Computed values

compound; space group; system; theory; remark; result
Au2Cu8Ge; C2/m, no. 12; (110) face, 9.6 Å thick; HSE06; -; vacuum work function 4.40 eV
La8P4S3; C2/m, no. 12; -; r2SCAN; -; DOS within ~0.4 eV of EF 0.543 states/eV per atom
MnGaGe; P4/nmm; Na substituting for Ge, 1 in 8; r2SCAN; -; "cell length a 4.059 Å; unit cell dimension c 5.959 Å; avg. dopant–NN distance (9 neighbors) 2.873 Å; change in cell volume per atom 2.680 %"
BaMg2FeH8; P-3m1, no. 164; neutral interstitial O, supercell of 36 atoms; HSE12; -; "calculated largest Eg near the Fermi energy 4.382 eV; calculated HOMO-LUMO gap 4.382 eV"
Ag2Te2Se; C2/m, no. 12; -; PBEsol; -; smallest interatomic separation 2.722 Å
CrZrTaC3; Imm2, no. 44; C-site S (site 1 of 3), sublattice concentration 1/15; r2SCAN; -; "DOS within ~0.4 eV of EF 0.211 states/eV per atom; spin polarisation of the electronic states near the Fermi level 2.55 %; net spin magnetization integrated over the cell 12.91 μB; largest atomic spin magnetic moment 2.467 μB"
Sc4AgCu2Ga; R-3m, no. 166; -; N12; -; DOS within ~0.2 eV of EF 0.882 states/eV per atom
Mg2Zn3Al; R-3m, no. 166; -; r2SCAN; -; DOS within ~0.4 eV of EF 0.306 states/eV per atom
CoGa2; I4/mmm; (100) surface, 4.0 Å film; WC; doubtful: it includes the strain energy of another functional's geometry; E_surf 1.47 J/m²
InGaZnO4; R3m, no. 160; Zn-site Fe, sublattice concentration 1/4; r2SCAN; doubtful: the moment doesn't fit the electron count, so bands are partly filled on this k-mesh; "net spin magnetization integrated over the cell 4.469 μB; largest atomic spin magnetic moment 3.690 μB"
Sr3In2P4; Pnnm, no. 58; -; B3PW91; -; "calculated largest Eg near the Fermi energy 1.751 eV; calculated HOMO-LUMO gap 1.751 eV"
Ag2Al; C2/c, no. 15; (001) face, 9.2 Å thick; HSE06; -; vacuum work function 4.55 eV
Al3B5N5P3; Cm, no. 8; -; LDA; doubtful: it includes the strain energy of another functional's geometry; formation energy from the elements -0.74 eV per atom
Au2Ag3Cu2; Cmmm, no. 65; (100) face, 10.2 Å thick; EAM (force field); -; E_surf 1.12 J/m²
Hf3ZrSe6Te2; Cm, no. 8; ultrathin sheet, 2 monolayers; HISS+SOC; -; calculated bandgap 0.61 eV
Na2TaBiO6; R3, no. 146; Na-site Pb (site 2 of 2), sublattice concentration 1/8; r2SCAN; doubtful; unit cell dimension c 13.94 Å
Sr3RhN3; P63/m, no. 176; Rh-site In, sublattice concentration 1/4; PBEsol; -; energy of substitution 0.65 eV
V2Sn3S10; C2/m, no. 12; ultrathin sheet, 2 monolayers; LDA; doubtful; vacuum work function 6.10 eV
TiVSnS6; R3, no. 146; -; r2SCAN+rVV10; -; DOS within ~0.2 eV of EF 0.309 states/eV per atom
InGa3AlP5; Cm, no. 8; (010) face, 5.9 Å thick; HSE06; -; calculated bandgap 1.22 eV
WRu3; I4/mmm, no. 139; (100) face, 5.7 Å thick; r2SCAN; -; DOS within ~0.2 eV of EF 1.107 states/eV per atom
Nb2FeGa3; P63/mmc, no. 194; (10-10) face, 8.7 Å thick; SOGGA; doubtful; net magnetic moment μ 0.00 μB/atom
Ag5Al3; Cm, no. 8; neutral Al vacancy (next to 8 Ag and 4 Al), silver-rich, 32 atoms/cell; PBEsol; -; energy of formation 0.68 eV
Hf2Ga2Al; Fdd2; neutral Ga-on-Al antisite, 30-atom cell, from the pure elements; r2SCAN; -; energy of formation 0.05 eV